Calculated properties

Compound  Space group  Functional  Relative energy of the fluorite form [meV per atom]
HgF2  P42/mnm  DFT-r2SCAN  -50